Calculated properties

1. AlLuZrOxNy glass (Al:Lu:Zr = 76:16:8, O:N = 50:50): r2SCAN+rVV10 (remark: a learned potential made the glass) density 4.669 g/cm³, Young's modulus 175 GPa, mean coordination of the cations 4.58, mean bond length 1.976 Å, formation energy -2.33 eV/atom
2. amorphous Fe55Ni19Ta16Nb10: r2SCAN (remark: a learned potential made the glass) density 10.08 g/cm³, mean coordination 12.6, mean bond length 2.668 Å, formation energy 0.0744 eV/atom
3. As23Ge11Se59Si7 glass: r2SCAN+rVV10 (remark: a learned potential made the glass) density 4.073 g/cm³, Young's modulus 13.4 GPa, mean coordination 2.60, mean bond length 2.390 Å, formation energy -0.163 eV/atom
4. Ga0.57Zn0.43O1.285 glass: r2SCAN+rVV10 (remark: a learned potential made the glass) density 5.294 g/cm³, Young's modulus 100 GPa, mean coordination of the cations 4.29, mean bond length 1.921 Å, formation energy -1.83 eV/atom